Simulation summary

When tetragonal AgKRb4Te2H2 in I4/mmm is calculated with vdW-DF2, the transverse elastic wave velocity in the polycrystal is 1.638 km/s and the Debye temperature (elastic) is 167.4 K.
When orthorhombic ordered BeCdS0.5Te1.5 in Pmm2 is calculated with PBEsol, the transverse elastic wave velocity in the polycrystal is 2.030 km/s and the Debye temperature (elastic) is 230.4 K.
When orthorhombic Bi2OSe2 in Cmc21 is calculated with PBEsol, the transverse elastic wave velocity in the polycrystal is 1.618 km/s and the Debye temperature (elastic) is 186.6 K.
We ran PBEsol on orthorhombic ZnBeS2 in Pmc21 and found that its transverse elastic wave velocity in the polycrystal is 3.652 km/s and its Debye temperature (elastic) is 475.0 K.
When monoclinic Lu4N2Te2Se in C2/m is calculated with PBEsol, the transverse elastic wave velocity in the polycrystal is 2.100 km/s and the Debye temperature (elastic) is 245.9 K.
We ran HSE12 on tetragonal PtMn2Ge in P4/mmm and found that its transverse elastic wave velocity in the polycrystal is 2.149 km/s and its Debye temperature (elastic) is 285.9 K.
When monoclinic AgCu3Ni in Cm is calculated with PET-OMat-S (machine-learned potential), the transverse elastic wave velocity in the polycrystal is 2.123 km/s and the Debye temperature (elastic) is 304.9 K.
When monoclinic BiCdInBr2Cl4 in C2 is calculated with PET-OMAD-S (machine-learned potential), the transverse elastic wave velocity in the polycrystal is 1.121 km/s and the Debye temperature (elastic) is 118.2 K.
We ran PBEsol on tetragonal ordered AlP0.5As0.25Sb0.25 in P-42m and found that its transverse elastic wave velocity in the polycrystal is 3.425 km/s and its Debye temperature (elastic) is 398.7 K.
We ran PBEsol on monoclinic In2Rb3I5 in C2/m and found that its transverse elastic wave velocity in the polycrystal is 1.162 km/s and its Debye temperature (elastic) is 109.1 K.
We ran PBEsol on Ba3SrSn2Te6 in Cm and found that its transverse elastic wave velocity in the polycrystal is 1.851 km/s and its Debye temperature (elastic) is 183.4 K.
When triclinic ordered AgZnAl0.5In0.5Se3 in P1 is calculated with PET-MAD-S 1.6 (machine-learned potential), the transverse elastic wave velocity in the polycrystal is 1.867 km/s and the Debye temperature (elastic) is 213.5 K.
We ran r2SCAN on monoclinic Ac4N2O3 in C2/m and found that its transverse elastic wave velocity in the polycrystal is 1.919 km/s and its Debye temperature (elastic) is 229.5 K.
We ran MACE-MPA-0 (machine-learned potential) on monoclinic AgCuBaO2 in C2/c and found that its transverse elastic wave velocity in the polycrystal is 1.592 km/s and its Debye temperature (elastic) is 202.6 K.
We ran PBEsol on rhombohedral ordered GaP0.6As0.4 in R3m and found that its transverse elastic wave velocity in the polycrystal is 3.241 km/s and its Debye temperature (elastic) is 387.3 K.
When monoclinic ordered Rb0.4Li0.6I in C2/m is calculated with r2SCAN, the transverse elastic wave velocity in the polycrystal is 1.354 km/s and the Debye temperature (elastic) is 134.9 K.
When trigonal Ni9Pd2Li in P-3m1 is calculated with PBEsol, the transverse elastic wave velocity in the polycrystal is 3.149 km/s and the Debye temperature (elastic) is 467.8 K.
When monoclinic MgCaAsN3 in P21 is calculated with PET-OMat-S (machine-learned potential), the transverse elastic wave velocity in the polycrystal is 4.016 km/s and the Debye temperature (elastic) is 554.8 K.
When monoclinic KRbFrH3 in C2/m is calculated with PET-MAD-S 1.6 (machine-learned potential), the transverse elastic wave velocity in the polycrystal is 1.655 km/s and the Debye temperature (elastic) is 179.3 K.
We ran Stillinger-Weber (force field) on CdHg5S2Se4 in P1 and found that its transverse elastic wave velocity in the polycrystal is 1.713 km/s and its Debye temperature (elastic) is 190.4 K.
When tetragonal V2ScYO8 in I-4 is calculated with PBEsol, the transverse elastic wave velocity in the polycrystal is 3.475 km/s and the Debye temperature (elastic) is 523.1 K.
We ran PBEsol on trigonal Bi2Mn2Sr in P-3m1 (remark: not the ground state) and found that its transverse elastic wave velocity in the polycrystal is 1.234 km/s and its Debye temperature (elastic) is 134.8 K.
We ran PET-OMAD-S (machine-learned potential) on monoclinic ordered NbAs0.5P0.5 in Pc and found that its transverse elastic wave velocity in the polycrystal is 3.353 km/s and its Debye temperature (elastic) is 438.2 K.
When orthorhombic CuPdRhTi in Pmmm is calculated with PBEsol, the transverse elastic wave velocity in the polycrystal is 3.095 km/s and the Debye temperature (elastic) is 432.8 K.
We ran PBEsol on monoclinic TiZrN2O in C2/m and found that its transverse elastic wave velocity in the polycrystal is 4.392 km/s and its Debye temperature (elastic) is 637.1 K.
When MgCd3SeS3 in Amm2 is calculated with PBEsol, the transverse elastic wave velocity in the polycrystal is 1.946 km/s and the Debye temperature (elastic) is 223.2 K.
When rhombohedral Cu3Rb2KAsP in R3m is calculated with PET-MAD-S 1.6 (machine-learned potential), the transverse elastic wave velocity in the polycrystal is 1.770 km/s and the Debye temperature (elastic) is 198.5 K.
When rhombohedral NiCo3Ta2 in R-3m is calculated with PBEsol, the transverse elastic wave velocity in the polycrystal is 3.175 km/s and the Debye temperature (elastic) is 456.9 K.
When orthorhombic ordered In1.5Ga0.5NAs in Cmm2 is calculated with PBEsol, the transverse elastic wave velocity in the polycrystal is 2.223 km/s and the Debye temperature (elastic) is 274.7 K.
We ran HISS on orthorhombic ordered Al1.5Ga0.5CO in Fmm2 and found that its transverse elastic wave velocity in the polycrystal is 5.197 km/s and its Debye temperature (elastic) is 766.5 K.
When monoclinic Cd2MgBa3O6 in C2 is calculated with CAM-B3LYP, the transverse elastic wave velocity in the polycrystal is 2.281 km/s and the Debye temperature (elastic) is 286.9 K.
When orthorhombic Cd3BeTe2Se2 in Cmm2 is calculated with PBEsol+D3(BJ), the transverse elastic wave velocity in the polycrystal is 1.768 km/s and the Debye temperature (elastic) is 197.8 K.